Calculations on the transition state of hydrogen in-diffusion at the (100) surface of copper (the most weakly bound atom of an adsorbed layer of 10.2 H atoms/nm² (6 per cell), with the others left on the surface, between its most stable site on the surface and that up to 2.15 Å deep) with rev-vdW-DF2 (remark: the saddle leads to a state with another adatom moved) yield a largest displacement of a host atom (in the cell, from all its H atoms together) of 1.23 Å and a strain energy of the host lattice (in the cell, from all its H atoms together) of 0.79 eV.
Calculations on the transition state for diffusion of B into the N-terminated ε-TaN(10-11) surface (1.2 B atoms/nm², between its most stable site on the surface and that up to 2.15 Å deep) with rev-vdW-DF2 (remark: the saddle leads to a state with a displaced host atom) yield a largest displacement of a host atom of 0.86 Å and a strain energy of the host lattice of 3.16 eV.